Crystal	Symmetry	Theory	Remark	Result
Rh₃Cu	R3̄m	MACE-MPA-0 (machine-learned potential)	-	cell volume per atom 14 Å3/atom
Pt8Ga	I4/mmm	DFT-r2SCAN	-	lattice parameter a 8.305 Å; lattice constant c 3.947 Å
Ni₄B₄ClF₁₉	C2	DFT-HSE06	not the ground state	calculated widest DOS gap near the Fermi level E_F 4.841 eV; calculated occupied-unoccupied gap 4.841 eV; maximum local spin moment 1.804 μB
K₂Na₂Zn₃CdBi₂Sb₂	Cm	PET-OMat-S (machine-learned potential)	-	transverse elastic wave velocity in the polycrystal 1.668 km/s; Debye temperature from elastic constants 175.7 K